Simulation summary

DFT (r2SCAN) predicts that Zr4V3CrAs4 (#123) has a bulk modulus B of 140 GPa.
r2SCAN+U gives Ti2WO6 (Pbcn) an enthalpy of formation of -2.85 eV atom⁻¹.
spin-polarised G0W0@HSE06 (with PBEsol+U's spin-orbit coupling added) predicts that FeMoO4 (C2/m) (start: HSE06) has an E_g (HSE06+G0W0+SOC) of 1.69 eV, an exchange splitting of the conduction band minimum from G0W0 on top of HSE06 including spin-orbit coupling of 0.00 eV and an offset of the lowest unoccupied d level above the conduction band edge from HSE06-based G₀W₀ including spin-orbit coupling of 0.00 eV.
DFT (r2SCAN) gives La2Co4Cu5Ag (Pmmm) an energy above the convex hull of competing phases of 108 meV/atom and a D(E_F) of 0.47 per eV per atom.